Simulation summary

Formula; Symmetry; System; Functional; Result
Ta4Mo3PtC2N4; P-6m2; -; PBEsol; "ρ 13.62 g/cm3; formation energy with respect to competing phases 116 meV per atom; total density of states (TDOS) at EF 0.52 per eV per atom"
Ti₄HfC₄N; #166; neutral nitrogen monovacancy; r2SCAN; "E_vac (most electronegative element) 2.55 eV; total magnetic moment difference (cell with one vacancy minus perfect cell) 0.00 Bohr magnetons"
Al₂MgSe₄; #166; -; the study of doping limits (r2SCAN+rVV10, against HSE06's band edges); "VBM-referenced Fermi energy at the hole-doping limit 0.62 eV; n-type doping limit below the conduction band minimum 0.45 eV; minimum of the electron and hole doping limits 0.45 eV"
Nb₉Cr₃S₁₆; #12; -; HSE06; theoretical Eg (direct) 0.56 eV
Ti₂MnO₆; #70; -; r2SCAN+U; enthalpy of formation -2.77 eV/atom
InSc₈S₄(100) slab; #87; -; r2SCAN; work function φ 3.30 eV
Na₃As; #194; temperature: 300, carriers: electrons, doping: 19; AMSET in r2SCAN with spin-orbit coupling; "μn at 300 K from AMSET 359 cm2/V·s; Seebeck coefficient calculated with AMSET at 300 K and an electron concentration of 10¹⁹ cm⁻³ -79 μV/K; (S²σ)_max (n-type, T = 300 K, AMSET) 4.9 μW/(cm K²)"
InAgGeS₄; #33; -; r2SCAN; incompressibility 36 GPa
LiTlBa₂Mg₄W₂O₂₄P₄; #12; -; r2SCAN+rVV10; mean atomic volume 13.4 Å³ per atom
Gd2Si2O7; Pnma; -; r2SCAN; "shear modulus 61 GPa; elastic modulus (E) 156 GPa"
Cs4Ta2Ni3Zn2As7; P-4m2; -; r2SCAN+rVV10; mean atomic volume 24.7 Å³ per atom
Y₆LiCs₅Se₁₂; #150; -; r2SCAN+rVV10; incompressibility 31 GPa